Computed values

a regular Si-Si bond near the interface of SiO2 on Si(001) (model 3), 1.6 Å into the Si from interface 1, total charge 0, reaction: Si-Si + NH3 → Si-NH2 + H-Si | r²SCAN+rVV10 (remark: one path at one site in one model; not checked against measurements) | initial-state energy on the reaction path, measured from the bare neutral site and isolated NH3 -0.30 eV | relative energy of the final state (zero: separated neutral site and NH3 gas molecule) 0.77 eV